Calculated properties

1. amorphous In-Ga-Zn oxide (In:Ga:Zn = 2:3:1), 12 Zn atoms, defect-free, quenched sample 1: r2SCAN (remark: not checked against measurements; a learned potential made the glass) standard deviation of the initial-state Zn 1s core-level shift across atoms 0.37 eV, lowest Zn 1s core-electron binding energy (CEBE) shift from the site average in the initial-state picture -0.87 eV, initial-state E_B,max − ⟨E_B⟩ for the Zn 1s level of these atoms 0.59 eV
2. SiO2 on Si(001) (model 2), Si atom (bonded to 3 O at 1.62 to 1.64 Å and 1 Si at 2.41 Å; 0.2 Å into the Si from the interface) in a stack: r²SCAN ΔSCF on HSE06 geometries (remark: atoms' shifts narrowly missed their lab check; one small model of the interface; the frozen core made Si's shifts 12% too large in test molecules) Si 2p core-electron binding energy shift (ΔCEBE), with the average inside the silicon set to zero 2.73 eV
3. elemental ruthenium in P6₃/mmc, No. 194, substrate-free layer, 0.7 nm thick, parallel to the (10-10) plane, 6 atomic layers, both faces Ru-terminated and cut 0.78 Å above the next layer, with 8.7 F atoms/nm² adsorbed in an ordered layer on the top face: RPBE on rescaled r²SCAN geometries (remark: functionals differ widely on its moments) DOS at E_F per conductor atom 1.35 states/(eV atom)
4. indium zinc oxide (amorphous, 5 In per 1 Zn), O atom (bonded to 2 In and 2 Zn; 3.38 Å from the defect) at interstitial H (charge -1; as a hydroxyl; nearest metals Zn at 2.1 Å, In at 2.5 Å, In at 2.5 Å, In at 2.6 Å and In at 3.2 Å): HSE06 on r²SCAN geometries (remark: such values missed their lab check; a learned potential made the glass; it may ionize in a larger cell; metals trap two of the electrons, and in HSE06 such forms are almost never as stable as charge +1) ¹⁷O quadrupolar coupling constant C_Q -2.45 MHz
5. amorphous AlF₃ (a-AlF₃), ligand transfer F* + AlCl(CH3)2 → Cl* + AlF(CH3)2, which hands Cl to a top Al atom (originally bonded to 5 F), 1.39 nm² cell: ωB97M-V//r²SCAN+rVV10 (remark: r2SCAN+rVV10 missed its lab check on barriers; a higher saddle may lie on the way; a lower path may exist; one site of one small amorphous model; the barrier may be largely the molecule's release from another site) activation barrier relative to the adsorbed state 0.94 eV, TS energy relative to separated reactants -1.13 eV, backward barrier from the adsorbed product state 0.09 eV, effective activation energy E_a,eff (largest uphill climb from any state to a later one, desorption included) 2.14 eV
6. wurtzite zinc monoxide in P6₃mc, No. 186, Zr dopant on a Zn site (Zr_{Zn}), in the growth that favours it most, with chemical potentials relative to the elements of -4.68 eV for Zr and 0 eV for Zn: r²SCAN with HSE06 band edges + a hydrogenic model with r²SCAN's band mass (remark: not checked against measurements) E_form at the VBM (q = +1) -0.90 eV, E_form at the VBM (q = 0) 1.61 eV
7. am-InGaZnO₄, O atom (bonded to 1 In and 2 Ga; 3.76 Å from the defect) at an O vacancy holding one H (charge -1; as H on metal; the missing O was bonded to 3 In and 1 Zn; nearest metals Zn at 1.6 Å, In at 1.9 Å, In at 2.4 Å, In at 2.4 Å and Ga at 3.5 Å): r2SCAN (remark: such values missed their lab check; a learned potential made the glass; metals trap two of the electrons, and in HSE06 such forms are almost never as stable as charge +1) ¹⁷O quadrupolar coupling constant C_Q 3.89 MHz, EFG tensor asymmetry 0.47
8. monoclinic hafnium(IV) oxide, C-H pair (C_{O}–Hᵢ), on the O site with 3 Hf neighbours at a mean 2.08 Å, net spin 0 μB at charge +1 and 1 μB at charge 0: HSE06 (remark: it has rearranged away from the named sites; a lower electronic state was found; one charge is never the lowest (negative U); the carrier changes its orbital on the way; one vibration describes it poorly; from an extrapolated curve; such barriers missed their lab check, and real ones can be far lower) classical activation energy for electron capture at charge +1, from the CC diagram 0.18 eV, non-radiative electron-capture barrier by Marcus theory, starting from charge state +1 0.01 eV
9. gaseous Mo(PhEt)(CO)2, name: dicarbonyl(ethylbenzene)molybdenum: B2GP-PLYP-D3(BJ)//ωB97X-D3(BJ) (remark: not checked against measurements) IE_v 7.12 eV, IP_ad 6.93 eV, vertical electron affinity 1.05 eV, adiabatic electron affinity (AEA) 1.31 eV, anion VDE 1.47 eV
10. Si2ON2 in Cmc21, S on N's site: DD-RSH-CAM (remark: a further charge may be stable; this method missed its lab check) q_max (stable charge states) 1 e, lowest thermodynamically stable charge state -3 e
11. substitutional N at the O site in a-InGaZnO with In:Ga:Zn = 3:1:1, at an O site originally bonded to Ga at 2.00 Å, In at 2.19 Å, In at 2.32 Å, In at 2.34 Å: DD-PBE0 (remark: a learned potential made the glass; not checked against measurements, and a related check on crystals missed; one site in one model) (-/+) thermodynamic transition level below the conduction band edge 1.12 eV, (-/+) thermodynamic transition level above the valence band edge 2.05 eV
12. HF adsorbate on a substrate-free MoSe₂ monolayer, coverage 0.66 per nm², intact: RPBE-D3//r²SCAN+rVV10 (remark: not checked against measurements) binding energy to the surface (negative if bound) -0.15 eV